Calculated properties

compound, case, method, remark, result
silicon (100) surface in the 2×1 reconstruction with one chlorine atom bonded to each dimer atom, "I atom (bonded to Si of the surface) of reacted TiI4 (split into ClI3Ti (with Cl from the slab, with no bond to the surface) and I (on Si)), at a coverage of 0.85/nm²", r2SCAN on r2SCAN+rVV10 geometries, other products may be lower, I Bader charge (ground state) -0.47 e; Bader charge of I with the core hole (hole charge included) 0.10 e; Bader electrons gained by the adsorbate upon core-hole creation (overestimates the charge transfer) 0.33
monoclinic ZrO2(-111) hydroxylated to 4.5 bridged OH groups/nm², "I atom (bonded to Hf; one of 2 alike) of intact adsorbed HfI4, at a coverage of 0.75/nm²", r2SCAN on r2SCAN+rVV10 geometries, a bond of the surface opens, I Bader charge (ground state) -0.59 e; Bader charge of I with the core hole (hole charge included) 0.10 e; Bader electrons gained by the adsorbate upon core-hole creation (overestimates the charge transfer) 0.20; range of initial-state I 3d5/2 core-level shifts among like atoms (max − min) 0.27 eV
"Si0.5Ge0.5(100), with OH on each dimer's Si and H on its Ge, on alternate sides of the row", "I atom (in H2ISi; bonded to Si; accepting an H bond from O) of reacted SiH2I2 (split into H2ISi (on Ge) and I (on Si)), coverage 0.82 per nm²", r2SCAN on r2SCAN+rVV10 geometries, one random arrangement of the alloy; other products may be lower, I Bader charge (ground state) -0.56 e; Bader charge of I with the core hole (hole charge included) 0.10 e; Bader electrons gained by the adsorbate upon core-hole creation (overestimates the charge transfer) 0.39
fluorinated ZnO(10-10) (wurtzite) with F at 11.9 per nm², "I atom (in H2ISi; bonded to Si) of reacted SiH2I2 (split into FH2ISi (with F from the slab, with no bond to the surface) and I (on Zn)), at a coverage of 0.75/nm²", r2SCAN on r2SCAN+rVV10 geometries, "the surface is metastable, as it has a lower form; other products may be lower", I Bader charge (ground state) -0.57 e; Bader charge of I with the core hole (hole charge included) 0.15 e; Bader electrons gained by the adsorbate upon core-hole creation (overestimates the charge transfer) 0.15